Within r2SCAN+rVV10, a t-HfO$_{2}$ (110) slab in vacuum (P42/nmc, 12 cation layers) (indexing cell: 3.6 × 3.6 × 5.2 Å, adsorbates: none) (remark: not checked against measurements) is found to have an energy of the crystal that it was cut from relative to the bulk monoclinic (P21/c) phase of 127.8 meV per cation.